First-principles data

| compound | space group | system | theory | remark | result |
|---|---|---|---|---|---|
| Sr<sub>4</sub>Zn<sub>3</sub>Ga | #25 | neutral vacant Sr site (next to 2 Ga and 5 Zn), periodic cell with 32 atoms | r²SCAN | - | density of states within about 0.4 eV of the Fermi energy 0.744 states/eV per atom |
| LaIrSbO | P4/nmm | neutral Sb-on-Ir antisite, 32-atom cell | HSE06 | - | density of states within about 0.4 eV of the Fermi energy 0.187 states/eV per atom |
| Ti4C3Bi | P63/mmc | N substituting for C (site 1 of 2), 4.17% N | OFR2 | - | density of states within about 0.4 eV of the Fermi energy 0.506 states/eV per atom |
| Y<sub>6</sub>SiTe<sub>3</sub>S<sub>2</sub> | #12 | - | r2SCAN+SOC | - | density of states within about 0.4 eV of the Fermi energy 0.366 states/eV per atom |
| Sr3ScTa2O9 | P-3m1 | K substituting for Sr (site 2 of 2), 1 in 6 | HSE12s | - | density of states within about 0.4 eV of the Fermi energy 0.141 states/eV per atom |
| Ca2MgCu3As4 | C222 | Ag substituting for Cu (4-fold site), 1 in 9 | HSE06 | - | density of states within about 0.4 eV of the Fermi energy 0.089 states/eV per atom |
| Hf<sub>2</sub>TaNb<sub>3</sub>N<sub>6</sub> | #156 | neutral vacant Hf site (site 1 of 2), periodic cell with 48 atoms | r2SCAN+SOC | - | density of states within about 0.4 eV of the Fermi energy 0.261 states/eV per atom |
| La<sub>4</sub>CuO<sub>7</sub> | #12 | - | MS0 | - | density of states within about 0.4 eV of the Fermi energy 0.060 states/eV per atom |
| Ba3Sc2BiO9 | P-3m1 | Ca substituting for Ba (site 2 of 2), 1 in 6 | HSE06 | - | density of states within about 0.4 eV of the Fermi energy 0.471 states/eV per atom |
| Mn2FeGe | P4/mmm | Cd substituting for Mn, 1 in 16 | PBEsol | - | density of states within about 0.4 eV of the Fermi energy 0.759 states/eV per atom; spin polarisation in the vicinity of the Fermi level 5.22 %; total magnetization of the cell 45.63 μB; maximum local spin moment 2.294 μB |
| Y<sub>3</sub>GeTe<sub>2</sub> | #164 | neutral B at an interstitial site, periodic cell with 24 atoms | PBEsol | - | density of states within about 0.4 eV of the Fermi energy 0.374 states/eV per atom |
| Pt2In3 | P-3m1 | - | SCAN | - | density of states within about 0.4 eV of the Fermi energy 0.230 states/eV per atom |
| V<sub>3</sub>MnIr<sub>4</sub> | #65 | Ni at the Ir position (site 2 of 2), sublattice concentration 1/16 | PBEsol | - | density of states within about 0.4 eV of the Fermi energy 0.916 states/eV per atom; spin polarisation in the vicinity of the Fermi level -0.20 %; total magnetization of the cell 2.024 μB; maximum local spin moment 1.773 μB |
| Mg<sub>5</sub>AgZn<sub>2</sub> | #69 | Cu at the Zn position, sublattice concentration 1/8 | HSE06 | - | density of states within about 0.4 eV of the Fermi energy 0.267 states/eV per atom |
| Pd<sub>6</sub>Ag<sub>2</sub>B | #225 | neutral vacant Ag site, periodic cell with 36 atoms | AM05 | doubtful | density of states within about 0.4 eV of the Fermi energy 0.666 states/eV per atom |
| Nb<sub>2</sub>W<sub>2</sub>S<sub>7</sub>Se | #1 | Te at the S position (site 6 of 7), sublattice concentration 1/28 | r2SCAN+D3(BJ)-ATM | - | density of states within about 0.4 eV of the Fermi energy 0.454 states/eV per atom |
| HfTa2AlC2 | P63/mmc | Ti substituting for Hf, 12.5% Ti | PBEsol | - | density of states within about 0.4 eV of the Fermi energy 0.281 states/eV per atom |
| NiAgS4 | P2/c | neutral S vacancy (site 2 of 2), 24-atom cell | r²SCAN | - | density of states within about 0.4 eV of the Fermi energy 0.453 states/eV per atom |
| TaNi<sub>3</sub> | #223 | neutral Ta-on-Ni antisite, periodic cell with 32 atoms | PBEsol | - | density of states within about 0.4 eV of the Fermi energy 0.697 states/eV per atom |
| 2H-NbS2 | P63/mmc | Sc substituting for Nb, 25% Sc | GFN1-xTB (tight binding) | doubtful: it relaxed to a cell whose proportions differ from the given one's by over 8% | density of states within about 0.4 eV of the Fermi energy 1.147 states/eV per atom |
| Hf<sub>3</sub>Ir | #223 | - | r²SCAN | - | density of states within about 0.4 eV of the Fermi energy 1.031 states/eV per atom |
| NbSn<sub>2</sub>PtSe<sub>8</sub> | #10 | - | r2SCAN+D3(BJ) | - | density of states within about 0.4 eV of the Fermi energy 0.307 states/eV per atom |
| Ti<sub>5</sub>Si<sub>3</sub> | #193 | Sb at the Ti position (15-fold site), sublattice concentration 1/20 | HISS | - | density of states within about 0.4 eV of the Fermi energy 0.415 states/eV per atom |
| La<sub>8</sub>AsP<sub>3</sub>Te<sub>4</sub> | #166 | neutral As-on-Te antisite (site 2 of 2), periodic cell with 32 atoms | PBEsol | - | density of states within about 0.4 eV of the Fermi energy 0.401 states/eV per atom |